{"formula": "orthorhombic perovskite TbCoO3", "case": "(100) face, 5.5 Å thick layer", "xc": "DFT (PBEsol)", "electron work function [eV]": 4.57}
{"formula": "InGa2Al2Sb5", "sg": "Cm", "case": "(010) face, 8.8 Å thick layer", "xc": "HSE06 hybrid DFT", "specific surface energy [J/m^2]": 0.52}
{"formula": "MgCo4Ga3", "sg": "R-3m", "case": "Si substitutional on Ga (Si_Ga) (8-fold site), 1 out of 12", "xc": "HSE12", "density of states within about 0.4 eV of the Fermi energy [states/eV per atom]": 0.132}
{"formula": "Mg4SnGeO8", "sg": "F-43m", "xc": "HSE06 hybrid DFT", "enthalpy of formation [eV atom⁻¹]": -2.40}
{"formula": "TaWN2", "sg": "P3m1", "case": "Se substituting for N (next to 4 W), 6.25% Se", "xc": "r2SCAN meta-GGA", "remark": "doubtful: the cells may differ in a second way, such as a distortion that only some of them made, so their differences needn't come from the stated change", "density of states within about 0.4 eV of the Fermi energy [states/eV per atom]": 0.373}
{"formula": "La5Ru3Ga2", "sg": "I2_13", "case": "Al substitutional on Ga (Al_Ga), 1 out of 8", "xc": "r2SCAN meta-GGA", "energy of substitution [eV]": 0.24}
{"formula": "Cu5Si2S7", "sg": "P1", "case": "Ni substitutional on Cu (Ni_Cu) (site 3 of 3), 1 out of 10", "xc": "r2SCAN meta-GGA", "energy of substitution [eV]": 0.02}
{"formula": "Mg9LaSc2", "sg": "C2/m", "case": "Zr substituting for Sc, 1 in 6", "xc": "DFT-LDA", "density of states within about 0.4 eV of the Fermi energy [states/eV per atom]": 0.881}
{"formula": "As3Se2", "sg": "C2/m", "xc": "HSE06+D3(BJ)", "density of states within about 0.4 eV of the Fermi energy [states/eV per atom]": 0.301}
{"formula": "ScInW2O8", "sg": "P-3m1", "xc": "SOGGA", "remark": "doubtful: it includes the strain energy of another functional's geometry", "enthalpy of formation [eV atom⁻¹]": -2.21}
{"formula": "MgCdS2", "sg": "Pmc21", "case": "neutral Cd-on-Mg antisite, 32-atom cell", "xc": "HSE06 hybrid DFT", "average outward relaxation of the first-neighbor shell around the defect [angstrom]": 0.081, "maximum displacement of a host atom from its unrelaxed position [angstrom]": 0.086}
{"formula": "Ta4MnSi", "sg": "P4/mcc", "case": "(101) face, 5.8 Å thick layer", "xc": "r2SCAN meta-GGA", "average nearest-neighbor distance [angstrom]": 2.489, "film thickness measured between the outermost atomic centers [angstrom]": 4.269, "separation of the closest pair of atoms [angstrom]": 2.343}